Computed values

We ran HSE on BeZnSeTe [I-4m2] and found that its volume is 22.7 Å³ per atom.

When Rh4CuAl5 [P4/mmm] is calculated with LAK, the density of states within about 0.2 eV of the Fermi level is 0.223 states/eV per atom.

We ran DD-r2SCANH on InAl3STe5 [Cm] (at 4.5 GPa) and found that its calculated smallest direct gap is 1.260 eV.

We ran PET-OMat-S (machine-learned potential) on PbSnZn2Se4 [R3m] (remark: doubtful: it relaxed to a cell whose proportions differ from the given one's by over 8%) and found that its volume is 27.9 Å³ per atom.

We ran GGA-PBEsol on BaBe2NiB2O6F2 [P-3] and found that its volume is 9.8 Å³ per atom.

We ran mBEEF on C46H54Si2 [P-1] (remark: doubtful) and found that its electron effective mass is 4.97 electron masses.

When CuZnAs [P6_3mc] is calculated with LDA, the density of states within about 0.2 eV of the Fermi level is 0.067 states/eV per atom.

We ran mBJ on Pb2SnTi3O9 [P4/mmm] (at 4 GPa) and found that its hole mass (harmonic mean over directions) is 0.579 m_e.

When an isolated sheet of Pb2SSe (biaxial in-plane strain ε = +1.6%) is calculated with GGA-PBEsol (remark: doubtful), the ionization energy is 4.51 eV.

When distrontium iridium tetroxide [P2/m] is calculated with r²SCAN, the mean distance from the Sr site to its 6 nearest neighbours is 2.507 Å.

We ran LDA on Zr2Sn [I4/mcm] and found that its volume is 21.8 Å³ per atom.

When Cd2Ga2Sn3 [P1] is calculated with r²SCAN, the density is 7.057 g/cm³ and the mean distance to the nearest neighbour is 2.896 Å.

In the lab, NbIr (phase not stated) shows a band gap of 0 eV (a metal, no gap). When NbIr [P4/mmm] is calculated with HSE, the calculated band gap is 0.00 eV.

We ran HSE06+D3 on sulfur [R-3] (at 1.5 GPa) and found that its calculated smallest direct gap is 3.230 eV and its hole mass (harmonic mean over directions) is 2.393 m_e.

We ran r²SCAN on In2Al5P6As [R3m] and found that its electron effective mass is 0.34 electron masses.

We ran rev-vdW-DF2 on carbon diselenide [P4_2/mnm] ([110]–[001] shear strain: +0.75%) and found that its electron effective mass is 1.24 electron masses.